DFT results

CdHg2SSeTe (Imm2) by Stillinger-Weber (force field) -> energy of mixing from Cd3SSeTe and Hg3SSeTe in the Imm2 structure -17.5 meV/atom